Simulation summary

With r²SCAN+rVV10, we obtain for Rb₂SiF₆ (Fm3̄m, no. 225) a CB to CB+1 separation ΔE at the CBM k-point of 2.37 eV, a minimum energy spacing between the highest and second-highest valence bands near the band edge of 0.00 eV, a lowest hole effective mass in any crystal direction of 16.62 m₀, a m_h* along the heaviest direction of 16.62 m₀, a magnitude of the exchange splitting of the valence band edge of 0.00 eV and a VB1–VB2 splitting at the VBM of 0.00 eV.
With r²SCAN+rVV10, we obtain for a neutral Sn vacancy in Ag2HgSnTe4 (I-42m) a change in total cell magnetization due to one vacancy of 0.00 μ_B.
With DFT (r2SCAN), we obtain for Pd₁₈Ge₉F (P3, no. 143) (no spin) a volume per atom of 15.0 Å3/atom.
With r²SCAN+rVV10, we obtain for BaMg2Ga2N4 (P4/m) an incompressibility of 131 GPa.
Calculations on Ni5S8 (F-43m) with DFT (r2SCAN) yield an enthalpy of formation of -0.40 eV per atom.
Calculations on Fe₂Zn (Cmcm, no. 63) with DFT (r2SCAN) yield a volume per atom of 12.3 Å3/atom.
Calculations on NiGeO₂ (P2₁, no. 4) with r²SCAN+U yield a rigidity modulus of 26 GPa and a modulus of elasticity of 68 GPa.
Calculations on perovskite KMgF₃ (Pm3̄m, no. 221) with r²SCAN+U, scaled to measurement yield a r2SCAN+U-derived photon energy of Mn(II) emission of 2.03 eV.